compound & system & functional & remark & result \\
\hline
Si(111), with one OH on each top Si atom & reaction O-H* + SiH3(NiPr2) → O-SiH3* + HNiPr2 (first ligand exchange), 1.15 nm² cell & HSE06-D3(BJ)//r2SCAN+rVV10 & its k-points omit Γ, so the gap may be too wide & calculated gap of the thin slab with its surface states (before the step) 1.74 eV; highest occupied level of the slab (before the step, relative to vacuum) -4.91 eV; lowest unoccupied level of the slab (before the step, relative to vacuum) -3.17 eV; calculated gap of the thin slab with its surface states (after the step, with any gaseous product gone) 1.74 eV; highest occupied level of the slab (after the step, with any gaseous product gone, relative to vacuum) -4.95 eV; lowest unoccupied level of the slab (after the step, with any gaseous product gone, relative to vacuum) -3.21 eV \\
low-cristobalite SiO2(101) carrying 4.9 single (Q³) SiOH groups per 100 Å² & reaction O-SiH2(SiH3)* + H2O → O-SiH2(OH)* + SiH4 (co-reactant's ligand exchange; following O-H* + Si3H8 → O-SiH2(SiH3)* + SiH4; the grafted Si is bonded to one O of the surface), 1.63 nm² cell & HSE06-D3(BJ)//r2SCAN+rVV10 & - & calculated gap of the thin slab with its surface states (before the step) 6.36 eV; highest occupied level of the slab (before the step, relative to vacuum) -7.66 eV; lowest unoccupied level of the slab (before the step, relative to vacuum) -1.30 eV; calculated gap of the thin slab with its surface states (at the transition state) 4.38 eV; calculated gap of the thin slab with its surface states (after the step, with any gaseous product gone) 7.53 eV; highest occupied level of the slab (after the step, with any gaseous product gone, relative to vacuum) -8.80 eV \\
amorphous Si3N4 with 4.3 NH2 and 4.3 NH per nm² & etch step (*N)3SiF + HF(g) + HF(g) → (*N)2SiF2 + *NH + HF(g) (HF breaking the Si-N back bond, with a second HF as the proton's relay), at the Si that starts bonded to F at 1.60, N at 1.73, N at 1.76 and N at 1.78 Å, whose 1.78 Å bond breaks, 1.16 nm² cell & HSE06-D3(BJ)//r2SCAN+rVV10 & one patch of a glass that a learned potential made; one site of one small amorphous model; the surface is metastable, as it has a lower form & calculated gap of the thin slab with its surface states (before the step) 4.57 eV; highest occupied level of the slab (before the step, relative to vacuum) -5.57 eV; lowest unoccupied level of the slab (before the step, relative to vacuum) -1.00 eV \\
Ge(111), with one Cl on each top Ge atom & etch step (*Ge)3GeCl + F(g) → (*Ge)2GeClF + *Ge• (F• breaking the Ge-Ge back bond), 1.25 nm² cell & HSE06-D3(BJ)//r2SCAN+rVV10 & its k-points omit Γ, so the gap may be too wide & calculated gap of the thin slab with its surface states (before the step) 1.72 eV; highest occupied level of the slab (before the step, relative to vacuum) -6.53 eV; lowest unoccupied level of the slab (before the step, relative to vacuum) -4.81 eV \\
otherwise adsorbate-free AlN(11-20) & reaction H2(g) + C2H5* → H* + C2H6(g) (exchange with a surface group; the molecule's H atom bonds to the surface group's C atom, and the rest of the molecule stays on the surface) at a surface Al atom, a neighbouring N bears H, 1.07 nm² cell & HSE06-D3(BJ)//r2SCAN+rVV10 & its k-points omit Γ, so the gap may be too wide & calculated gap of the thin slab with its surface states (before the step) 4.04 eV; highest occupied level of the slab (before the step, relative to vacuum) -6.12 eV; lowest unoccupied level of the slab (before the step, relative to vacuum) -2.08 eV; calculated gap of the thin slab with its surface states (after the step, with any gaseous product gone) 4.17 eV; highest occupied level of the slab (after the step, with any gaseous product gone, relative to vacuum) -6.23 eV; lowest unoccupied level of the slab (after the step, with any gaseous product gone, relative to vacuum) -2.06 eV \\
hydroxylated monoclinic HfO2(-111) surface bearing 2.3 terminal OH and 2.3 bridging OH per nm² & reaction O-H* + BBr3 → O-BBr2* + HBr (first ligand exchange), 1.31 nm² cell & HSE06-D3(BJ)//r2SCAN+rVV10 & - & calculated gap of the thin slab with its surface states (before the step) 5.93 eV; highest occupied level of the slab (before the step, relative to vacuum) -7.75 eV; lowest unoccupied level of the slab (before the step, relative to vacuum) -1.82 eV; calculated gap of the thin slab with its surface states (after the step, with any gaseous product gone) 5.91 eV; highest occupied level of the slab (after the step, with any gaseous product gone, relative to vacuum) -7.78 eV; lowest unoccupied level of the slab (after the step, with any gaseous product gone, relative to vacuum) -1.87 eV \\